Calculated properties

the Wannier-Mott model (on r2SCAN's masses and permittivity) gives ThSeS [Pnma] an excitonic binding energy E$_B$ from the Mott–Wannier model of 0.036 eV and an exciton Bohr radius (Wannier-Mott model) of 21.2 Å.
HSE gives F$_6$Na$_2$Th [P321] a computed minimum direct band gap of 9.17 eV.
r²SCAN gives Al$_2$F$_{12}$GaNa$_3$ [P1] a volume of 13.6 Å³/atom.
r2SCAN, of the electrons alone, at long wavelengths gives Rb4BaW3O12 [P63] a refraction index of 1.575 and a Δn of 0.006.